Simulation summary

| compound | system | functional | remark | ΔE_bulk of the parent phase relative to the m-phase (P21/c) [meV per cation] |
|---|---|---|---|---|
| free-standing ZrO2 slab (parent phase: tetragonal P42/nmc, orientation: (001), cation layers: 6) | indexed in a 3.6 × 3.6 × 5.2 Å basis, double-sided NH3 adsorption, 2 per side per 26 Å² cell | r²SCAN on r²SCAN+rVV10 geometries | not checked against measurements | 79.8 |
| a free-standing (101) film of 2 cation layers cut from polar orthorhombic (Pmn21) HfO2 | indexed on a 3.4 × 5.1 × 3.8 Å cell, bare, faces named by its polarization as cut | r²SCAN on r²SCAN+rVV10 geometries | not checked against measurements | 125.0 |